DFT results

The (100) face of tetragonal MgCdS2 (P-4m2, No. 115) (18.3 Å thick film) was studied in r2SCAN, where its conduction band minimum below the vacuum level equals 3.81 eV. The (11-20) face of rhombohedral Ba4N2HBr (R-3m, No. 166) (8.0 Å thick film) was studied in HISS, where its conduction band minimum below the vacuum level equals 1.00 eV. The (010) face of orthorhombic indium sulfide (In2S3) (Fddd, No. 70) (5.4 Å thick film) was studied in PBEsol, where its conduction band minimum below the vacuum level equals 4.12 eV. Within PBEsol+D3(BJ), the (100) face of orthorhombic Zn2AlNO2 (Cmc21, No. 36) (14.2 Å thick film) is found to have a conduction band minimum below the vacuum level of 3.81 eV. Within PBEsol, the (110) face of monoclinic Sc2Zr2O7 (C2/m, No. 12) (10.6 Å thick film) is found to have a conduction band minimum below the vacuum level of 2.91 eV. The (100) face of orthorhombic CdHg2Zn2Se5 (Imm2, No. 44) (8.3 Å thick film) was studied in r2SCAN, where its conduction band minimum below the vacuum level equals 4.41 eV. The (100) surface of Zn5STe4 (Imm2) (6.3 Å film) was studied in LDA, where its conduction band minimum below the vacuum level equals 3.71 eV. A (11-20) thin film of KCuCl2 (approximately 10 Å thick, indexed in the ordered unit cell, with Na on the outermost K sites) was studied in PBEsol, where its conduction band minimum below the vacuum level equals 2.59 eV. Within PBEsol, the (11-20) surface of InAl2PSb2 (P3m1) (10.7 Å film) is found to have a conduction band minimum below the vacuum level of 4.29 eV. Within LDA, a sheet of Mo2SeS3 (remark: doubtful) is found to have a conduction band minimum below the vacuum level of 4.57 eV. Within r2SCAN-L, a two-dimensional (2D) nanosheet of InGa2Te3 is found to have a conduction band minimum below the vacuum level of 3.50 eV. Within N12-SX, the (101) face of tetragonal CsPbCl2Br (P4/mbm, No. 127) (9.4 Å thick film) is found to have a conduction band minimum below the vacuum level of 2.23 eV. Within r2SCAN+SOC, the (11-20) face of hexagonal La2Cu2GeSn (P-6m2, No. 187) (4.4 Å thick film) is found to have a conduction band minimum below the vacuum level of 3.39 eV. Within HSE06, the (100) face of orthorhombic CdHg4Se3Te2 (Imm2, No. 44) (8.9 Å thick film) is found to have a conduction band minimum below the vacuum level of 4.38 eV. The (100) face of tetragonal SrInAlTe4 (P4/nbm, No. 125) (8.2 Å thick film) was studied in r2SCAN, where its conduction band minimum below the vacuum level equals 4.00 eV. The (100) face of monoclinic MgBiS2Br (C2/m, No. 12) (12.6 Å thick film) was studied in HISS, where its conduction band minimum below the vacuum level equals 3.75 eV.